Crystal  Case  Method  Remark  log10 of the forward rate coefficient in s⁻¹ per surface site at 200 °C, for unit coverages of the reactants  log10 of the forward rate coefficient in s⁻¹ per surface site at 300 °C, for unit coverages of the reactants  log10 of the forward rate coefficient in s⁻¹ per surface site at 400 °C, for unit coverages of the reactants  300 °C reverse rate constant per site at unit coverages, log10(k/s⁻¹)
the reaction CH2CH(CH2)O* + O* → CH2CH(CH)O* + OH* on Mo(111)  -  harmonic transition-state theory on RPBE//rev-vdW-DF2  -  1.3  3.3  4.8  6.9
reaction cymene* + O* → cyclo[C(CH(CH3)2)CHCHC(CH2)CHCH]* + OH* on Ru(0001)  cymene: p-cymene  harmonic transition-state theory on rev-vdW-DF2  this method missed its lab check on barriers  1.2  3.3  4.8  4.4